Computed values

Formula; Symmetry; Case; Theory; Result
chalcopyrite BeSnP2; -; negative charge carriers (e⁻); HSE06 + SOC; "peak τ-scaled power factor σS²/τ at 300 K under the constraint abs(S) ≥ 100 μV K⁻¹ 8.2 ×10¹⁰ W/(m K² s); peak τ-scaled power factor σS²/τ at 600 K under the constraint abs(S) ≥ 100 μV K⁻¹ 32 ×10¹⁰ W/(m K² s)"
Ni2In-type strontium difluoride; -; negative charge carriers (e⁻); r²SCAN + SOC; "maximum power factor per unit relaxation time (PF/τ) at 300 K 3.2 ×10¹⁰ W/(m K² s); maximum power factor per unit relaxation time (PF/τ) at 600 K 9.0 ×10¹⁰ W/(m K² s); maximum power factor per unit relaxation time (PF/τ) at 900 K 19 ×10¹⁰ W/(m K² s)"
TlBSe3; Cc; mobile holes (h⁺); HSE06 + SOC; "maximum power factor per unit relaxation time (PF/τ) at 300 K 5.5 ×10¹⁰ W/(m K² s); maximum power factor per unit relaxation time (PF/τ) at 600 K 14 ×10¹⁰ W/(m K² s); maximum power factor per unit relaxation time (PF/τ) at 900 K 21 ×10¹⁰ W/(m K² s)"
double perovskite Ba2CaTeO6; -; mobile holes (h⁺); HSE06 + SOC; "maximum power factor per unit relaxation time (PF/τ) at 300 K 33 ×10¹⁰ W/(m K² s); maximum power factor per unit relaxation time (PF/τ) at 600 K 54 ×10¹⁰ W/(m K² s); maximum power factor per unit relaxation time (PF/τ) at 900 K 61 ×10¹⁰ W/(m K² s)"